the reaction Ru(Me-amd)* + O* → Ru* + CH3NC(CH3)(O)NCH3* on Ru(0001) (Me-amd: N,N'-dimethylacetamidinate) was studied in rev-vdW-DF2 (remark: the saddle is only one stage's, and another may be higher; DFT didn't follow the whole path), where its d_TS(Ru-N), breaking bond equals 2.97 Å, its C-O bond length in the transition state (forming bond) equals 1.39 Å, its magnitude of the TS imaginary frequency with the slab atoms held fixed equals 36 cm⁻¹, its net Bader charge on the adsorbate in the activated complex equals -0.95 e and its ZPE correction to E_a,fwd equals -0.08 eV.
thiophene adsorbed on β-Si3N4(0001) with 6.0 NH2 and 6.0 NH per nm² (non-dissociative adsorption, θ = 0.67 nm⁻²) was studied in r2SCAN+rVV10 (remark: not checked against measurements), where its adsorption energy, negative when adsorption is favourable equals -0.41 eV.
Within transition-state theory on r2SCAN+rVV10, bis(ethylcyclopentadienyl)ruthenium adsorbed on a full inhibitor layer of butylphosphonic acid (bound by BuPO3H2 + H* → PC4H10O3* + H2; 5.1 per nm²), less one molecule per cell, on 2×1-reconstructed Si(100) with both atoms of each dimer terminated by one H apiece (simulation cell cross-section 1.18 nm²) (remark: not checked against measurements; with estimated vibrations) is found to have an activation energy for molecular desorption from the Arrhenius equation at 250 °C of 0.65 eV, a log10 of the pre-exponential for desorption of the adsorbed molecule without reaction, in s⁻¹, at 250 °C of 18.2, a decadic logarithm of the molecular desorption rate constant in s⁻¹ at 150 °C of 10.5, a decadic logarithm of the molecular desorption rate constant in s⁻¹ at 250 °C of 12.0 and a decadic logarithm of the molecular desorption rate constant in s⁻¹ at 350 °C of 13.0.
Within r2SCAN+rVV10 with spin–orbit coupling, Sn replacing one S atom in isolated 1L pentagonal PdS2 (remark: such values missed their lab check) is found to have a (+/0) level relative to the valence band maximum of -0.64 eV, a (+/0) level's depth below the conduction band minimum of 2.06 eV, an ε(+1/0) vs. vacuum of -6.39 eV, a (0/-) level relative to the valence band maximum of 1.29 eV, a (0/-) level's depth below the conduction band minimum of 0.13 eV and an ε(0/-1) vs. vacuum of -4.46 eV.
Within vdW-DF2, SiCl2 adsorbed on Ir(111), with a quarter layer of O in fcc hollows (2×2) (coverage 0.98 per nm², intact) (remark: not checked against measurements; a bond of the surface opens) is found to have an adsorption energy, negative when adsorption is favourable of -2.82 eV.
Within PBE0-D3(BJ)//ωB97X-D3(BJ), the H⁻ + LaH(NH2)⁺ ion-pair channel of gas-phase LaH2(NH2) under electron impact (remark: not checked against measurements) is found to have a thermodynamic energy threshold E_thr at 0 K of 7.42 eV.
The ligand transfer Cl* + Zn(C2H5)2 → C2H5* + ZnCl(C2H5), which hands C2H5 to a top Cu atom (originally bonded to 4 Cl) on CuCl2(001) (1.67 nm² cell) was studied in HSE06-D3(BJ)//r2SCAN+rVV10 (remark: r2SCAN+rVV10 missed its lab check on barriers; a barrierless path may exist; a higher saddle may lie on the way; a lower magnetic state may exist; a spin crossing wasn't calculated), where its transition-state energy vs. reactants at infinite separation equals 0.40 eV.
Within ωB97X-D3(BJ), the transition state of the gas-phase ligand exchange SiH2Cl2 + Al(N(CH3)2)3 → SiHCl2N(CH3)2 + AlH(N(CH3)2)2 (singlet path, step 1 of 2) is found to have a r(Al–H) for the bond made in the reaction of 1.85 Å and a MBO(Al–H) for the bond formed during the reaction of 0.31.
Within a collision-limit estimate on r2SCAN-D4//PBE0-D3(BJ), the gas-phase reaction Si(GeH3)(NMe2)3 → Si(NMe2)3 + GeH3 (remark: not checked against measurements) is found to have a log10 of the upper limit to the high-pressure-limit rate constant (s⁻¹) at 200 °C of -12.7, a log10 of the upper limit to the high-pressure-limit rate constant (s⁻¹) at 300 °C of -7.1 and a log10 of the upper limit to the high-pressure-limit rate constant (s⁻¹) at 400 °C of -3.3.
Within r2SCAN with spin–orbit coupling, Mg4Rh7As6 (Im-3m, no. 229) (r2SCAN-relaxed structure) is found to have an average carrier speed at the Fermi level of 3.58 ×10⁵ m/s.
Within ωB97M-V/SMD//B3LYP-D4 with 12 explicit outer waters and a learned potential's vibrations, the aqueous conversion of [In(H3SiO4)2(H2O)4]⁺ (octahedral, singlet, ligand bound by 2 O, protonated at O ×6) to [In(H3SiO4)2(H2O)5]⁺ (pentagonal bipyramidal, singlet, ligand bound by 2 O, protonated at O ×6) (balanced by liquid water; ligand, in any protonation state: silicate) (remark: not checked against measurements; unsure by about 10 kJ/mol) is found to have a standard-state Gibbs free energy change (25 °C) of 31.0 kJ/mol.
Within DFT (PBEsol), polar orthorhombic (space group No. 29) HfO2 co-substituted with Al (6.25% of cation sites) and Y (6.25% of cation sites) plus compensating O-site vacancies (3.12% of O sites) (fully relaxed, one Hf28Al2Y2O62 special quasirandom structure (SQS), single-domain, x_1 along the long axis and x_3 along P, with P referenced to fluorite) (remark: not checked against measurements; the polar phase is strongly distorted) is found to have an elastic stiffness C44 of 61 GPa, an elastic stiffness C55 of 3 GPa and an elastic stiffness C66 of 71 GPa.
The reaction O-ZnEt* + O3 → O-Zn(CH2CH2-OOOH)* (oxidant's insertion; following O-H* + ZnEt2 → O-ZnEt* + C2H6; the grafted Zn is bonded to one O and one OH of the surface) on hexagonal wurtzite ZnO(0001) surface hydroxylated with 5.6 bridge-bonded OH per nm² (periodic surface cell, 1.08 nm²) was studied in transition-state theory on rev-vdW-DF2//r2SCAN+rVV10 (remark: not checked against measurements; a higher saddle may lie on the way; a spin crossing wasn't calculated; an electron probably moves on adsorption; its electronic state is in doubt; one determinant describes ozone poorly; the polar slab has an unscreened field; the surface has already gained unpaired spins), where its log₁₀ of the first-order rate constant for reaction from the adsorbed state, in s⁻¹, at 100 °C equals 3.5, its log₁₀ of the first-order rate constant for reaction from the adsorbed state, in s⁻¹, at 200 °C equals 5.6, its log₁₀ of the first-order rate constant for reaction from the adsorbed state, in s⁻¹, at 300 °C equals 6.9 and its log₁₀ of the first-order rate constant for reaction from the adsorbed state, in s⁻¹, at 400 °C equals 7.8.
C replacing one Rh atom at a depth of 0.8 Å in Si-terminated RhSi(011) (MnP structure) (b < a < c setting, C relaxes off-site) was studied in RPBE on rescaled rev-vdW-DF2 geometries (remark: the same calculation in rev-vdW-DF2 missed its lab check on pure metals; reference state: a whole plane shifted sideways, so it may depend on the slab's size), where its segregation energy relative to the equivalent site 3.3 Å below the surface (negative if this site is favored) equals 0.04 eV.
the gas-phase reaction GaHBr2 → GaBr2 + H was studied in CCSD(T)//PBE0-D3(BJ) (remark: not checked against measurements), where its BDE_298 equals 321.5 kJ/mol.
Within rev-vdW-DF2, adsorbed CH3NC(CH3)N on the Ru/Si-terminated (110) surface of CsCl-type RuSi (remark: this method missed its lab check) is found to have a formation energy (gas-phase references: CH4, NH3, H2) of 3.03 eV.
a free-standing (100) slab of antipolar orthorhombic (Pbca) HfO2 with 6 cation layers (orientation given for a 10.0 × 5.2 × 5.0 Å bulk cell, each surface carrying 2 adsorbed H2O per 26 Å²) was studied in one-shot HSE06 on r2SCAN+rVV10 orbitals and geometries (remark: not checked against measurements; sensitive to the arrangement of H; the k-mesh can miss a band edge), where its energy from the valence band maximum to the vacuum level (average of both surfaces) equals 8.12 eV, its electron affinity χ (two-surface average) equals 1.83 eV and its calculated bandgap energy (counting any surface states) equals 6.29 eV.
dissociation of adsorbed Mo(CH2CCH2) into Mo* and CH2CCH2* on Mo(321) was studied in harmonic transition-state theory on RPBE//rev-vdW-DF2, where its lg(k_fwd/s⁻¹) at 200 °C equals 4.8, its lg(k_fwd/s⁻¹) at 300 °C equals 6.1, its lg(k_fwd/s⁻¹) at 400 °C equals 7.1 and its log10(k_rev/s⁻¹) at 300 °C, per site at unit coverages equals 7.3.
Within DFT (PBEsol), randomly distributed V vacancies in Al3V (vanadium trialuminide) (I4/mmm, no. 139) (DO22 structure, 6.2 defects/100 lattice sites = 25% of V positions) is found to have a root-mean-square displacement of atoms from their ideal lattice positions of 0.05 Å and a largest principal strain against the perfect crystal at equal volume (in any cell, uncertain by up to 2 points) of 0.4 %.
Within HSE06 ΔSCF on r2SCAN+rVV10 geometries, a C atom (in C8H21HfN2O; bonded to 3 H and C; one of 4 alike) of the adsorbed product of the step O-Hf(NEt2)3* + H2O → O-Hf(NEt2)2(OH)* + HNEt2 (earlier: Hf(NEt2)4 binds at O-H and loses NEt2 as HNEt2) on α-cristobalite SiO2(101) slab with single (Q3) silanols at a coverage of 4.9 nm⁻² (surface coverage 0.61 nm⁻²) (remark: not checked against measurements; the product may have lower forms) is found to have a core-level C 1s binding-energy shift (relative to C bonded to 3 H and C in gaseous Hf(NEt2)4) of -0.03 eV.
Within DD-RSH-CAM, Ba-site Ga in rhombohedral barium metatitanate is found to have a d_min(Ga–O), q = +1 of 1.89 Å, an off-centre displacement of the Ga atom at charge +1 of 1.34 Å, a d_min(Ga–O), q = -1 of 2.44 Å and an off-centre displacement of the Ga atom at charge -1 of 0.37 Å.
Within transition-state theory on r2SCAN+rVV10, the reaction Si-O + HCl → Si-Cl + H-O of one molecule with one Si-O bond in Si32C16O48H32 supercell representing OSG (SiCOH) with one CH2 bridge per three oxygen bridges (single site chosen for a low-energy transition state: bond length 1.63 Å, Si under attack with 2 O and 2 C neighbors, departing O with 2 Si neighbors and a bond angle of 134°) (remark: not checked against measurements; the glass is a bond-switching model; the attacked bond doesn't fully break; no tunnelling or back reaction) is found to have a base-10 logarithm of the ZPE-inclusive rate prefactor in s⁻¹ at 25 °C of 10.9, a base-10 logarithm of the unimolecular rate constant in s⁻¹ for reaction of the pre-reactive complex at 400 °C of 1.6, a base-10 logarithm of the per-bond reaction rate in s⁻¹ under equilibrium with the gas phase (p = 1 bar, T = 400 °C) of -1.7, a base-10 logarithm of the ZPE-inclusive rate prefactor in s⁻¹ at 400 °C of 11.5, a base-10 logarithm of the unimolecular rate constant in s⁻¹ for reaction of the pre-reactive complex at 900 °C of 6.0 and a base-10 logarithm of the per-bond reaction rate in s⁻¹ under equilibrium with the gas phase (p = 1 bar, T = 900 °C) of 1.5.
Within HSE06 on r2SCAN geometries, an O atom (bonded to 3 In and 1 Zn; 3.75 Å from the defect) at an O vacancy (charge 0; the missing O was bonded to 1 In and 2 Zn; nearest metals In at 1.8 Å, Zn at 1.8 Å, Zn at 2.2 Å, Zn at 2.8 Å and In at 3.4 Å) in amorphous In-Ga-Zn oxide (In:Ga:Zn = 1:1:2) (remark: such values missed their lab check; a learned potential made the glass) is found to have an electric quadrupole coupling constant C_Q of the O-17 nucleus of -2.31 MHz.
barium-doped Hf0.5Zr0.5O2 in the polar Pca2_1 phase, Ba on 6.25% of cation sites with compensating V_O on 3.12% of O sites (unstressed, disorder represented by a single Hf15Zr15Ba2O62 quasirandom cell) was studied in HSE06 hybrid DFT, where its one third of the trace of the static dielectric tensor at fixed strain equals 24.0, its clamped static relative permittivity along a (long axis) equals 22.0, its ε_b at fixed strain (static) equals 23.8 and its ε_cc(0) at fixed strain, c being the polar axis equals 26.3.
Within rev-vdW-DF2, the *AlH(N(CH3)3) → *Al(N(CH3)3) + *H step on cobalt (0001) (remark: this method missed its lab check) is found to have a forward barrier E_a,fwd, referenced to the adsorbed reactant of 0.01 eV.
Si-terminated C54 TiSi2(010) with one adsorbed N atom per cell (cut with its top layer 0.72 Å above the next (Ti) layer, 163 Å² surface cell, with a the shortest axis and c the longest) was studied in r2SCAN meta-GGA (remark: not checked against measurements; the bare face reconstructs in this cell), where its share of surface-reflected electrons that conserve k∥ equals 0.53 and its probability of electron reflection into another band equals 0.42.
Within HSE06-D3(BJ)//r2SCAN+rVV10, the reaction O-H* + Ru(EtCp)(dmpd) → O-Ru(EtCp)* + Hdmpd (first ligand exchange; dmpd = 2,4-dimethylpentadienyl) on hydroxyl-covered α-Al2O3(0001) surface bearing 15.3 bridging OH groups nm⁻² (periodic surface cell, 1.37 nm²) (remark: not checked against measurements) is found to have an adsorption energy before reaction (negative if bound) of -1.17 eV, an E_rxn (separated products vs. separated reactants) of 0.80 eV, a reaction energy at the most stable site found, from separated reactants to separated products of 0.41 eV and an E_rxn with the gaseous product still adsorbed, relative to the separated reactants of 1.19 eV.
Within transition-state theory on optB88-vdW//r2SCAN+rVV10, the reaction Mo(MeCp)(CO)2(NO) → O* + C8H7MoNO2* (Mo(MeCp)(CO)2(NO) = dicarbonyl(methylcyclopentadienyl)(nitrosyl)molybdenum) at a full inhibitor layer of bis(dimethylamino)dimethylsilane (bound by SiMe2(NMe2)2 → SiC4H12N* + C2H6N*; 1.1 per nm²), less one molecule per cell, on pristine (100) surface of TiN (cell footprint 1.78 nm², gas pressure set to 10 Pa) (remark: not checked against measurements; an unconfirmed saddle; its electronic state is in doubt; with estimated vibrations) is found to have an activation energy for reaction out of the adsorbed state from the Arrhenius equation at 250 °C of 0.51 eV, a common logarithm of the forward reaction rate coefficient (per second, from the adsorbed state) at 250 °C of 8.1, a log10(k_−1/s⁻¹) for the reverse step at 250 °C of 3.0 and a log10 of the reactive sticking probability at 250 °C of 0.0.
The reaction Si(nBu)(OH)3 → C4H11O3Si* + H* (by C-H scission; Si(nBu)(OH)3 = butyltrihydroxysilane) on bare Cu(111) (0.88 nm² cell) was studied in RPBE//r2SCAN+rVV10 (remark: not checked against measurements), where its ΔE_rxn (separated reactants → adsorbed products, surface annealed) equals 1.83 eV.
the gas-phase electron-impact dissociative ionization AuF + e⁻ → Au⁺ + F + 2e⁻ was studied in CCSD(T)//ωB97X-D3(BJ) (remark: not checked against measurements), where its thermodynamic energy threshold E_thr at 0 K equals 12.15 eV.
Within rev-vdW-DF2, SiF* + H* → Si* + HF* on Ni2Si(100) (δ phase, Ni termination, cell axes b < a < c) (remark: not checked against measurements; the surface itself rearranges) is found to have an energy of reaction with all species adsorbed separately of 1.29 eV.
Within RPBE//rev-vdW-DF2, SiHI on the Si-terminated IrSi(011) surface (axes b < a < c) (remark: the same calculation in rev-vdW-DF2 missed its lab check) is found to have a formation energy (gas-phase references: SiH4, HI, H2) of -1.73 eV.